Computed values

Formula  Symmetry  Case  Theory  Result
WMoAs₂Br₂  P3m1  -2% equibiaxial strain in (0001)  HSE06+D3(BJ)  computed E_g (direct) 1.560 eV
MgScTi4Co6  I4/mmm  at 10 GPa  DFT-PBEsol  lattice parameter a 4.086 Å; c 17.80 Å; mass per unit volume 6.865 g/cm3; avg. NN distance r_NN 2.468 Å; minimum first-shell coordination distance d_min of Co 2.409 Å; maximum first-shell bond length around cobalt 2.889 Å
Mg₂Cu₂BiSb  P-4m2  -  SevenNet-0 (machine-learned potential)  B_0 65 GPa
cubic BaSi₂  -  +2.4% equibiaxial strain in (001)  DFT-PBEsol  strain-induced change in total energy 7.908 meV per atom; avg. in-plane stress (+ = tension) 2.101 GPa